When Ti₄C₃ in Cmmm is calculated with r2SCAN, the formation energy per atom is -0.91 eV/atom.
When ordered Sr₀.₈₇₅Ca₀.₁₂₅RuF₆ in P-1 is calculated with r2SCAN, the formation energy per atom is -2.86 eV/atom.
When Tl₂Cu₂SnS₄ in Ibam is calculated with r2SCAN+rVV10, the formation energy per atom is -0.42 eV/atom.
Experimentally, Ti3O5 (C2/m) has a formation enthalpy of -587.65 kcal/mol (298 K). When Ti3O5 in C2/m is calculated with PBEsol, the formation energy per atom is -3.06 eV/atom.
When CaPtF₆ (calcium hexafluoroplatinate) in R-3 is calculated with r2SCAN, the formation energy per atom is -2.59 eV/atom.
When HgPb26 in Fm-3m is calculated with r2SCAN, the formation energy per atom is 0.00 eV/atom.
We ran r2SCAN on Lu₂CSe in R-3m and found that its formation energy per atom is -1.40 eV/atom.
When CeTh₂B₆C₃ in R-3m is calculated with r2SCAN, the formation energy per atom is -0.59 eV/atom.
We ran r2SCAN on NaGaO₂ (sodium gallate) in Pbca and found that its formation energy per atom is -2.05 eV/atom.
We ran r2SCAN on Y₁₅WPt₁₆P₁₆ in Fmm2 (NM calculation) and found that its formation energy per atom is -1.40 eV/atom.
When HoPdSn in P-62m is calculated with r2SCAN, the formation energy per atom is -0.99 eV/atom.
When DyAl₂Si₂ in P-3m1 is calculated with r2SCAN, the formation energy per atom is -0.42 eV/atom.
When CuAuInGaTe4 in I-4 is calculated with HSE06+D3, the formation energy per atom is -0.28 eV/atom.
We ran r2SCAN+rVV10 on PrInS₂ in R-3m and found that its formation energy per atom is -1.55 eV/atom.
When MnFe₃Ga₂ in Cmmm is calculated with r2SCAN, the formation energy per atom is -0.09 eV/atom.
When Cs2NaGdI6 in Fm-3m is calculated with r2SCAN, the formation energy per atom is -1.69 eV/atom.
When Ag₈TiS₆ in Pna2₁ is calculated with r2SCAN+rVV10, the formation energy per atom is -0.38 eV/atom.
When Zr₅Co₂ in C2/c is calculated with r2SCAN, the formation energy per atom is -0.13 eV/atom.
When TaNb₄W₄ in I4/mmm is calculated with r2SCAN, the formation energy per atom is -0.06 eV/atom.
We ran r2SCAN on Gd2Zn in I4/mmm and found that its formation energy per atom is -0.25 eV/atom.
When InSiS₃ in P1 is calculated with r2SCAN, the formation energy per atom is -0.71 eV/atom.
We ran r2SCAN on Ca₇CrTa₃₂O₈₈ in C2 and found that its formation energy per atom is -3.18 eV/atom.
When Co₂GaGe₂ in P-3m1 is calculated with PBEsol, the formation energy per atom is -0.28 eV/atom.
When La₄YIrSb₂ in Pnma is calculated with r2SCAN, the formation energy per atom is -1.09 eV/atom.
When CuIn2Se3Br in Cm is calculated with r2SCAN, the formation energy per atom is -0.66 eV/atom.
We ran r2SCAN on Ag₁₆Mg₈Ge₇O₂₈(CO₄) in I-4 and found that its formation energy per atom is -1.45 eV/atom.
When Pb₈Zr₄Ti₃GeO₂₄ in I4mm is calculated with r2SCANh, the formation energy per atom is -2.50 eV/atom.
We ran r2SCAN on TmPd2In in Fm-3m and found that its formation energy per atom is -0.92 eV/atom.
We ran r2SCAN+rVV10 on Ba₂Cu₂Cd₂S₅ in C2/m and found that its formation energy per atom is -1.26 eV/atom.
We ran r2SCAN+rVV10 on TaTe₂Cl₆ in P-1 and found that its formation energy per atom is -1.22 eV/atom.
We ran r2SCAN on BaIr₂O₆ in R3 and found that its formation energy per atom is -1.39 eV/atom.
We ran r2SCAN+U on Mg11Mn2O13 in Immm and found that its formation energy per atom is -2.87 eV/atom.